DFT results

formula & system & functional & remark & result \\
\hline
amorphous Al2O3 with 7.2 F per nm² & reaction F* + MoCl5 → Cl* + MoFCl4, 1.11 nm² cell, gas at 10 Pa & transition-state theory on rev-vdW-DF2//r2SCAN+rVV10 & this method missed its lab check on sticking probabilities; includes a rearrangement of the surface; one patch of a glass that a learned potential made; other bonds change too; the adsorbed molecule has a nearly broken bond; the slab has a lower form; with estimated vibrations & Arrhenius activation energy for reaction from the adsorbed state (250 °C) 0.35 eV; log10[k(250 °C)/s⁻¹] for the adsorbed precursor state reacting 8.7; log10 of the site-normalized forward reaction rate in s⁻¹ at 250 °C, treating the reaction as irreversible 4.1 \\
(2×2)-O/Ru(0001) with 1/4 ML of O at hcp sites & reaction MoO2Cl2 → MoO2Cl* + Cl* at a full inhibitor layer of aniline (bound by aniline → C6H6N* + ½ H2; 4.0 per nm²), less one molecule per cell,, 10 Pa gas pressure, 1.76 nm² cell & transition-state theory on optB88-vdW//r2SCAN+rVV10 & not checked against measurements; an upper limit; with estimated vibrations & log10 of the reaction probability per surface collision at 400 °C -0.3 \\
bare (110) face of tungsten & reaction [C4H9S]* + SiH2I2 → I* + [C4H9S]SiH2I at a full inhibitor layer of butanethiol (bound by BuSH → C4H9S* + ½ H2; 6.1 per nm²), 1.48 nm² supercell & rev-vdW-DF2//r2SCAN+rVV10 & not checked against measurements & E(separated products) − E(separated reactants) 0.37 eV \\
Si$_{0.5}$Ge$_{0.5}$(100) surface with each dimer's Si bearing OH and its Ge bearing H, on alternate sides of the dimer row & reaction MoF6 → MoF6* (in which the surface's Si-Ge bond parts), 1.22 nm² supercell & HSE06-D3(BJ)//r2SCAN+rVV10 & not checked against measurements; one random arrangement of the alloy; other bonds change too; the path was followed in a higher electronic state & ΔE$_{rxn}$ (separated reactants → adsorbed products) -2.77 eV \\
amorphous SiO2 with 4.1 OH per nm² & reaction O-H* + GaCl3 → O-GaCl2* + HCl at a full inhibitor layer of (dimethylamino)trimethylsilane (bound by SiMe3(NMe2) + H* → SiC3H9* + C2H7N; 2.8 per nm²), less one molecule per cell,, 1.45 nm² cell, gas at 10 Pa & transition-state theory on ωB97M-V//r2SCAN+rVV10 & not checked against measurements; one patch of a glass that a learned potential made; the slab has a lower form; with estimated vibrations & log10 of the site-normalized net reaction rate in s⁻¹ at 150 °C, with competing channels neglected 1.9; log10 of the site-normalized net reaction rate in s⁻¹ at 250 °C, with competing channels neglected 1.6; log10 of the site-normalized net reaction rate in s⁻¹ at 350 °C, with competing channels neglected 1.2 \\
bare TiN(100) & reaction [C6H5N]H* + LaCp3 → [C6H5N]La(C5H5)2* + CpH (LaCp3 = tris(cyclopentadienyl)lanthanum) at a full inhibitor layer of aniline (bound by aniline → C6H6N* + ½ H2; 4.5 per nm²), less one molecule per cell,, 1.78 nm² cell, gas at 10 Pa & transition-state theory on rev-vdW-DF2//r2SCAN+rVV10 & not checked against measurements; from a constrained structure, not a true saddle; with estimated vibrations & log10[k(250 °C)/s⁻¹] for the adsorbed precursor state reacting -15.2 \\
OH-terminated a-MoO$_3$ (4.1 OH/nm²) as a model for molybdenum native oxide & reaction O-H* + Hf(MeCp)2Me2 → O-Hf(MeCp)Me2* + MeCpH (Hf(MeCp)2Me2 = dimethylbis(methylcyclopentadienyl)hafnium), 10 Pa gas pressure, 1.46 nm² cell & transition-state theory on optB88-vdW//r2SCAN+rVV10 & r2SCAN+rVV10 missed its lab check on sticking probabilities; an upper limit; from a constrained structure, not a true saddle; one patch of a glass that a learned potential made; with estimated vibrations & log10[k(250 °C)/s⁻¹] for the adsorbed precursor state reacting 4.7 \\
aminated monoclinic HfO$_2$(001) with 3.8 × 10¹⁴ cm⁻² bridging NH$_2$ and 3.8 × 10¹⁴ cm⁻² bridging OH & bis(ethylcyclopentadienyl)ruthenium adsorbed, 1.06 nm² supercell & optB88-vdW//r2SCAN+rVV10 & not checked against measurements; crowded by its periodic images; the slab has a lower form & adsorption energy for molecular (undissociated) adsorption, negative if favourable -1.12 eV \\
bare Mo(110) & reaction Mo(CO)6 → Mo(CO)5* + CO* at a full inhibitor layer of butanethiol (bound by BuSH → C4H9S* + ½ H2; 5.9 per nm²), 1.54 nm² cell, gas at 10 Pa & transition-state theory on rev-vdW-DF2//r2SCAN+rVV10 & not checked against measurements; a higher saddle may lie on the way; from a constrained structure, not a true saddle; other bonds change too; the inhibitors move aside, over an unknown barrier; the top is only an upper limit; the top may be a constrained point on the way into the layer; with estimated vibrations & log10 of the site-normalized net reaction rate in s⁻¹ at 150 °C, with competing channels neglected -22.6; log10 of the site-normalized net reaction rate in s⁻¹ at 250 °C, with competing channels neglected -18.7; log10 of the site-normalized net reaction rate in s⁻¹ at 350 °C, with competing channels neglected -16.0 \\
NH$_2$/H-terminated Si(100)-(2×1) (one of each per dimer, all NH$_2$ on the same side of the dimer row) & reaction Si-H* + HfCl4 → Si-HfCl3* + HCl, 1.18 nm² supercell & optB88-vdW//r2SCAN+rVV10 & not checked against measurements & ΔE$_{rxn}$ (separated reactants → adsorbed products) 0.35 eV; E(separated products) − E(separated reactants) 0.75 eV; reaction energy from the separated reactants to the separated products, with the surface annealed 0.59 eV; gaseous product desorption energy 0.40 eV \\
bare (0001) face of cobalt & reaction [C4H9O3P]H* + Hf(NMe2)4 → [C4H9O3P]Hf(NMe2)3* + HNMe2 (Hf(NMe2)4 = tetrakis(dimethylamido)hafnium) at a full inhibitor layer of butylphosphonic acid (bound by BuPO3H2 → PC4H10O3* + ½ H2; 5.4 per nm²), 1.47 nm² supercell & optB88-vdW//r2SCAN+rVV10 & not checked against measurements; a structure isn't fully relaxed; from a constrained structure, not a true saddle & transition-state energy relative to the separated reactants 3.91 eV; reaction barrier from the adsorbed state 4.68 eV \\
bare Cu(111) & reaction Ru(chd)(CO)3 → Ru(chd)(CO)2* + CO* (Ru(chd)(CO)3 = tricarbonyl(1,3-cyclohexadiene)ruthenium) at a full inhibitor layer of acetic acid (bound by AcOH → C2H3O2* + ½ H2; 6.7 per nm²), less one molecule per cell,, 1.48 nm² cell, gas at 10 Pa & transition-state theory on rev-vdW-DF2//r2SCAN+rVV10 & not checked against measurements; an unconfirmed saddle; with estimated vibrations & Arrhenius activation energy for reaction from the adsorbed state (250 °C) 1.75 eV; log10[k(250 °C)/s⁻¹] for the adsorbed precursor state reacting -4.3; log10 of the back-reaction rate constant in s⁻¹ at 250 °C 5.5; log10 of the site-normalized forward reaction rate in s⁻¹ at 250 °C, treating the reaction as irreversible -14.1 \\